Simulation summary

rhombohedral Li6PbCd2O6 (lithium lead cadmium oxide) (R-3, no. 148), element: Li; DFT-r2SCAN; binding energy Eb of the least strongly bound lithium atom 2.31 eV; deinsertion voltage for the most easily removed lithium atom 2.31 V; decrease in cell volume on removing the least strongly bound Li atom 2.8 Å^3; M_tot(cell with one Li atom removed) − M_tot(pristine cell) 1 μB